With HSE06+D3(BJ), we obtain for interstitial O near the interface of amorphous HfO2 on monolayer MoS2 (0.2 Å into the monolayer MoS2 from interface 2, bonded to 1 Hf + 1 S at charge 0, bonded to 1 H + 2 Hf at charge -2) (remark: one site in one model; shallow levels aren't counted; the defect moves or rebonds away from this site; its depth differs with its charge) a stable charge with the Fermi level at the VBM of monolayer MoS2 of 0.00 e and a stable charge with the Fermi level at the CBM of monolayer MoS2 of -2 e.

Calculations on V_Mo in the near-interface region of amorphous SiO<sub>2</sub> on a MoS<sub>2</sub> monolayer (3.1 Å into monolayer MoS<sub>2</sub> from interface 1, site bonded to 6 S) with HISS (remark: one site in one model; shallow levels aren't counted; includes a wider rearrangement of the stack; the carrier is trapped on other atoms nearby; a broken-symmetry spin state) yield a stable charge with the Fermi level at the VBM of monolayer MoS2 of 1 e and a stable charge with the Fermi level at the CBM of monolayer MoS2 of -2 e.

Calculations on (V_O + N) near the interface of monolayer MoS<sub>2</sub> with an overlying amorphous Al<sub>2</sub>O<sub>3</sub> film (z = 1.5 Å into amorphous Al<sub>2</sub>O<sub>3</sub>, with z = 0 at interface 1) with HISS (remark: one site in one model; shallow levels aren't counted; includes a wider rearrangement of the stack; the defect moves or rebonds away from this site; its depth differs with its charge) yield a stable charge with the Fermi level at the VBM of monolayer MoS2 of 2 e and a stable charge with the Fermi level at the CBM of monolayer MoS2 of 0.00 e.